First-principles data

- La₅Ru₂Au intermetallic in Fmmm, no. 69, neutral missing Ru atom (v_{Ru}), 32-atom supercell: r2SCAN density of states within about 0.4 eV of the Fermi level 0.970 states/eV per atom
- antiperovskite OSnSr₃ in Pm3̄m, no. 221, S dopant on a Sn site (S_{Sn}), substitution level 1/8: TM calculated gap between filled and empty levels 0.000 eV
- MoCu5 in P4/mmm, (110) surface, 9.0 Å film: PBEsol (remark: doubtful) density of states within about 0.2 eV of the Fermi level 0.495 states/eV per atom
- strontium iron nickel oxide Sr₂FeNiO₆ in Fm3̄m, no. 225: PBEsol density of states within about 0.4 eV of the Fermi level 0.566 states/eV per atom, largest spin moment on one atom 2.468 μB
- indium gallium phosphide InGa₆P₇ in R3, no. 146, neutral P on the Ga site (P_{Ga}) (site 1 of 2), 28-atom supercell: r2SCAN (remark: doubtful: the cell's symmetry or starting geometry may have kept it from a lower structure) mean outward shift of the defect site's first shell of neighbours 0.051 Å, largest shift of a host atom 0.167 Å
- ordered MnAl₁.₅Ga₁.₅ in C222, no. 21: BLYP magnetic moment 0.49 μB per atom
- In₄Sn₅ intermetallic in I4/mmm, no. 139, neutral missing Sn atom (v_{Sn}) (next to 6 In and 6 Sn), 27-atom supercell: r2SCAN density of states within about 0.4 eV of the Fermi level 0.467 states/eV per atom
- La₅Tl₃ intermetallic in C2/c, no. 15, neutral interstitial Tl (Tlᵢ), 32-atom supercell: PBEsol largest shift of a host atom 1.157 Å
- AuCu₃ intermetallic in Pmmm, no. 47, (110) facet, thickness t = 8.6 Å: r2SCAN mean distance to the nearest neighbour 2.536 Å, distance between the film's outermost nuclei 6.663 Å, shortest distance between two atoms 2.487 Å
- Sc₈Ta intermetallic in I4/mmm, no. 139, neutral interstitial Sc (Scᵢ), 27-atom host supercell, Ta-rich regime: PET-OMat-S (machine-learned potential) formation energy 2.45 eV
- MgZnMo2N4 in P-3m1, neutral Mo vacancy, 32-atom cell: LDA calculated gap between filled and empty levels 0.000 eV
- YbHg intermetallic in Pm3̄m, no. 221, (110) facet, thickness t = 15.6 Å: PET-OMat-S (machine-learned potential) surface energy 0.84 J/m²
- CN₂NbTa₂ in P3m1, no. 156, Mo dopant on a Nb site (Mo_{Nb}), substitution level 1/4: HSE06 substitution energy 0.43 eV
- HfPtGa₆ intermetallic in R3̄m, no. 166: HSE06 elastic constant C33 107.7 GPa, elastic constant C44 33.32 GPa, Poisson's ratio (Hill average) 0.283
- CsCl-type CsAu in Pm-3m, Hg substituting for Au, 1 in 16: rev-vdW-DF2 calculated widest gap near the Fermi level 1.003 eV, calculated gap between filled and empty levels 0.000 eV; vs experimental value: undoped CsAu (CsCl type, Pm-3m): optical gap 2.6 eV (298 K)
- copper indium sulfide CuInS₂ in Pnma, no. 62, (100) facet, thickness t = 12.8 Å: r2SCAN+D3(BJ) (remark: doubtful: it includes the strain energy of another functional's geometry) surface energy 0.58 J/m²